{"compound": "Zn4TeSe3", "space_group": "I-42m", "method": "DFT-r2SCAN", "formation enthalpy [eV per atom]": -0.77}
{"compound": "Y3Pd", "space_group": "Pnma", "method": "DFT-r2SCAN", "formation enthalpy [eV per atom]": -0.48}
{"compound": "Zn₆RhCa₂", "space_group": "P3̄m1", "method": "DFT-r2SCAN", "formation enthalpy [eV per atom]": -0.34}
{"compound": "DyK₂Cl₅", "space_group": "Pnma", "method": "r²SCAN+rVV10", "formation enthalpy [eV per atom]": -2.58}
{"compound": "ScGd₃O₆", "space_group": "Cmc2₁", "method": "DFT-r2SCAN", "formation enthalpy [eV per atom]": -3.72}
{"compound": "Ca2YNbO6", "space_group": "P21/c", "method": "r²SCANh", "formation enthalpy [eV per atom]": -3.40}
{"compound": "CaNb2O(P4O13)(P2O7)", "space_group": "C2/m", "method": "DFT-r2SCAN", "formation enthalpy [eV per atom]": -2.54}
{"compound": "Mo₂AlKO₈", "space_group": "P3̄m1", "method": "DFT-r2SCAN", "formation enthalpy [eV per atom]": -2.44}